Computed values

With DFT-PBEsol, we obtain for W2Al [P-3m1] a lowest optical phonon at the zone centre (negative if imaginary) of 151.9 cm⁻¹, a resistivity from phonons at 300 K (in the basal plane) of 14.29 μΩ cm, a resistivity from phonons at 300 K (along c) of 20.41 μΩ cm, an electron-phonon coupling constant λ of 0.549 and an electrons' mean free path at 300 K of 6.486 nm.

Calculations on K2CaCl4 [No. 12] ((010)-plane biaxial strain: +1%) with DFT-r2SCAN yield a lowest optical phonon at the zone centre (negative if imaginary) of 71.88 cm⁻¹, a mean electronic relative permittivity of 2.449 and a long-wavelength refractive index (mean over directions) of 1.565.

With DFT-r2SCAN, we obtain for ScAgAlSn [No. 47] a lowest optical phonon at the zone centre (negative if imaginary) of 67.41 cm⁻¹, an electron-phonon coupling constant λ of 0.269 and an electrons' mean free path at 300 K of 13.88 nm.

Calculations on Sc2PBi [No. 194] with DFT (LDA) (remark: doubtful: it relaxed to a cell whose proportions differ from the given one's by over 8%) yield a lowest optical phonon at the zone centre (negative if imaginary) of 52.10 cm⁻¹.

Calculations on LiNbO3-type zinc tin trioxide ((11-20)-plane biaxial strain: +3%) with r2SCAN+D3(BJ)-ATM yield a lowest optical phonon at the zone centre (negative if imaginary) of 97.11 cm⁻¹, a mean electronic relative permittivity of 4.436 and a long-wavelength refractive index (mean over directions) of 2.106.

With PET-OMAD-S (machine-learned potential), we obtain for HfNbCu2Si4 [No. 99] a lowest optical phonon at the zone centre (negative if imaginary) of 117.8 cm⁻¹.

Calculations on BaCuScSe3 [No. 11] with PET-MAD-S 1.6 (machine-learned potential) yield a lowest optical phonon at the zone centre (negative if imaginary) of 47.60 cm⁻¹, a mean lattice thermal conductivity at 300 K of 1.712 W/(m K) and a mean lattice thermal conductivity at 300 K with a single isotope of each element of 1.721 W/(m K).

Calculations on LaRu2GeP [I4mm] (+2% biaxial strain in the (001) plane) with DFT-r2SCAN yield a lowest optical phonon at the zone centre (negative if imaginary) of 105.6 cm⁻¹.

With PET-OMat-S (machine-learned potential), we obtain for Heusler ScCu2In [No. 225] a lowest optical phonon at the zone centre (negative if imaginary) of 114.0 cm⁻¹.

Calculations on Mn5Pt [Cmmm] with DFT-PBEsol (remark: doubtful) yield a lowest optical phonon at the zone centre (negative if imaginary) of 137.3 cm⁻¹.

With PET-OMat-S (machine-learned potential), we obtain for silver gallium ditelluride [No. 160] (at the lattice parameters of AgInTe2) a lowest optical phonon at the zone centre (negative if imaginary) of 35.76 cm⁻¹.

With DFT-r2SCAN, we obtain for BaScF5 [No. 123] a lowest optical phonon at the zone centre (negative if imaginary) of 98.28 cm⁻¹, a mean electronic relative permittivity of 2.748, a long-wavelength refractive index (mean over directions) of 1.658 and a birefringence (extraordinary less ordinary index) of -0.046.